Computed values

According to B3LYP-D4/C-PCM, the aqueous cleavage of the Si-Si bond of SiF2-Si on an edge of a ten-atom cage cut from silicon and capped with H, as on a (100) face (a cluster model of silicon) by NH2O⁻ (3 further explicit waters, etchant at 1 mol/L, associative path) (remark: this method missed its lab check) has a free energy difference at 25 °C between the two points that fix the ωB97M-V barrier (upper minus lower) of 42.0 kJ/mol.

At the B3LYP-D4/C-PCM level, the cleavage of the Si–H bond in Si(SiH$_3$)$_3$-H (Si cluster model) by aqueous HF$_2$⁻ (1 additional explicit water molecule(s), etchant 1 mol/L, associative pathway) (remark: this method missed its lab check; rough, as its top isn't a saddle; with so few waters the barrier may be far off) shows a free energy difference at 25 °C between the two points that fix the ωB97M-V barrier (upper minus lower) of 100.4 kJ/mol.

At the B3LYP-D4/C-PCM level, the aqueous cleavage of the Si-As bond of SiF3-AsH2 (a cluster model of arsenic-doped silicon) by F⁻ (3 further explicit waters, etchant at 1 mol/L, associative path) (remark: this method missed its lab check) shows a free energy difference at 25 °C between the two points that fix the ωB97M-V barrier (upper minus lower) of 69.5 kJ/mol.

According to B3LYP-D4/C-PCM, the aqueous cleavage of the Si-O bond of SiF3-OAl(OH)2(H2O) (a cluster model of a silicate of Al) by water (3 further explicit waters, in pure water, associative path) (remark: this method missed its lab check; the metal has fewer neighbors than in many solids, so may react far more easily than its film; the metal may hold too few waters; forms with a further bridge, which can be much lower, were left out) has a free energy difference at 25 °C between the two points that fix the ωB97M-V barrier (upper minus lower) of 47.8 kJ/mol.

At the B3LYP-D4/C-PCM level, Sn-O bond scission in Sn(OH)$_3$-OSi(OH)$_3$ (Sn silicate cluster model) by aqueous HF in the presence of H$_3$O⁺ (route starting with metal binding of the new group, in 1 M pre-associated etchant with 3 extra explicit solvent waters) (remark: this method missed its lab check; the metal has fewer neighbors than in many solids, so may react far more easily than its film; the metal may hold too few waters; ωB97M-V's barriers on metals are below measured ones; forms with a further bridge, which can be much lower, were left out) shows a free energy difference at 25 °C between the two points that fix the ωB97M-V barrier (upper minus lower) of 66.3 kJ/mol.

According to B3LYP-D4/C-PCM, aqueous Si-N scission of Si(NH$_2$)(OH)$_2$-N(SiH$_3$)$_2$ (SiN cluster model) by 2 HF (reactants plus 3 explicit H2O, preformed etchant complex conc. 1 M, associative mechanism) (remark: this method missed its lab check; probably overstates the barrier, as another protonated group would leave first; ωB97M-V's Si-N barriers are far below those from measured etch rates) has a free energy difference at 25 °C between the two points that fix the ωB97M-V barrier (upper minus lower) of 32.0 kJ/mol.

At the B3LYP-D4/C-PCM level, the cleavage by OH⁻ with N(CH$_3$)$_4$⁺ of the Si–N bond of Si(OSiH$_3$)$_3$–NHSiH$_3$, a silicon oxynitride cluster, in aqueous medium (reactants plus 3 explicit H2O, preformed etchant complex conc. 1 M, associative mechanism) (remark: this method missed its lab check; ωB97M-V's Si-N barriers are far below those from measured etch rates) shows a free energy difference at 25 °C between the two points that fix the ωB97M-V barrier (upper minus lower) of 45.2 kJ/mol.

At the B3LYP-D4/C-PCM level, the wet-etch step in which NH$_3$ in water breaks the Mo-O bond of the MoO$_3$ cluster model MoO$_2$(OH)-OMoO$_2$OH (with 3 extra explicit water molecules and 1 M etchant, route where the new group first attaches to the metal) (remark: this method missed its lab check; B3LYP-D4 and ωB97M-V disagree, so the saddle may be misplaced; the metal has fewer neighbors than in many solids, so may react far more easily than its film; the metal may hold too few waters; ωB97M-V's barriers on metals are below measured ones; forms with a further bridge, which can be much lower, were left out) shows a free energy difference at 25 °C between the two points that fix the ωB97M-V barrier (upper minus lower) of 99.8 kJ/mol.

At the B3LYP-D4/C-PCM level, acid-promoted Si-C bond cleavage of SiF$_3$-CH$_2$NH$_2$ by H$_3$O⁺ in aqueous solution, a cluster model for as-deposited and plasma-treated low-k dielectrics (3 extra explicit H2O, [etchant] = 1 M, associative pathway) (remark: this method missed its lab check) shows a free energy difference at 25 °C between the two points that fix the ωB97M-V barrier (upper minus lower) of 146.9 kJ/mol.

At the B3LYP-D4/C-PCM level, hydrolysis of the Si–O bond in the SiO$_2$ cluster model Si(OH)F$_2$-OSiH$_3$ by H2O in aqueous solution (1 extra explicit H2O, pure water, associative mechanism) (remark: this method missed its lab check) shows a free energy difference at 25 °C between the two points that fix the ωB97M-V barrier (upper minus lower) of 70.8 kJ/mol.

According to B3LYP-D4/C-PCM, the aqueous cleavage of the Si-N bond of Si(NHSiH$_3$)(NH$_2$)$_2$-NH$_2$ (a cluster model of silicon nitride) by the HO$_2$⁻ anion with its O-O bond intact (3 extra explicit H2O, [etchant] = 1 M, associative pathway) (remark: this method missed its lab check; ωB97M-V's Si-N barriers are far below those from measured etch rates) has a free energy difference at 25 °C between the two points that fix the ωB97M-V barrier (upper minus lower) of 47.9 kJ/mol.

At the B3LYP-D4/C-PCM level, the aqueous cleavage of the Si-Si bond of Si(OSiH3)(SiH3)(OH)-SiH3 (a cluster model of silicon with oxygen) by F⁻ (3 extra explicit H2O, [etchant] = 1 M, associative pathway) (remark: this method missed its lab check) shows a free energy difference at 25 °C between the two points that fix the ωB97M-V barrier (upper minus lower) of 67.7 kJ/mol.

According to B3LYP-D4/C-PCM, the reaction of the OH⁻ anion with GaCl$_2$(H$_2$O)–SbH$_2$ (model compound for GaSb) that cleaves the Ga–Sb linkage in water (1 M etchant, +3 explicit H2O, hydrolytic cleavage) (remark: this method missed its lab check; the metal has fewer neighbors than in many solids, so may react far more easily than its film; the metal may hold too few waters; ωB97M-V's barriers on metals are below measured ones) has a free energy difference at 25 °C between the two points that fix the ωB97M-V barrier (upper minus lower) of 116.4 kJ/mol.

According to B3LYP-D4/C-PCM, the aqueous cleavage of the Si-F bond of Si(SiH3)3-F (a cluster model of silicon after a halogen's etch) by acid hydrolysis with H3O⁺ (2 further explicit waters, etchant at 1 mol/L, direct path with no adduct) (remark: this method missed its lab check; probably too high, as the hydronium must stay beside the bond) has a free energy difference at 25 °C between the two points that fix the ωB97M-V barrier (upper minus lower) of 83.2 kJ/mol.

According to B3LYP-D4/C-PCM, the aqueous oxidation of the Si-Si bond of SiH2-SiH2 in the ring SiH2(SiH2)5 (a cluster model of amorphous silicon) by H2O2 (3 further explicit waters, etchant at 1 mol/L, multistep oxidation) (remark: this method missed its lab check) has a free energy difference at 25 °C between the two points that fix the ωB97M-V barrier (upper minus lower) of 131.2 kJ/mol.

According to B3LYP-D4/C-PCM, the aqueous oxidation of the Ge-Ge bond of GeH2(GeH3)-GeH3 (a cluster model of germanium) by HO2⁻ (1 further explicit water, etchant at 1 mol/L, one-step oxidation) (remark: this method missed its lab check; with so few waters the barrier may be far off; ωB97M-V's barriers for Ge and SiGe are far above those from measured etch rates) has a free energy difference at 25 °C between the two points that fix the ωB97M-V barrier (upper minus lower) of 103.2 kJ/mol.